## TlHgVO5 [C2/c]
r2SCAN shifted to the HSE06 gap results
RI at 589 nm (almost normal to the bc plane): 2.15
principal refractive index at 589 nm (axis inclined 7° to c): 2.28
real part of the refractive index for E ∥ b at 589 nm: 2.39